Crystal & Space group & Theory & Result \\
\hline
O4TaTi & P21/c, No. 14 & LDA+U & net magnetic moment 0.16 μB per atom \\
Ga2Sb2SeSTe4 & Imm2 & DFT (PBE) & density of states within about 0.4 eV of the Fermi level 0.368 states/eV per atom \\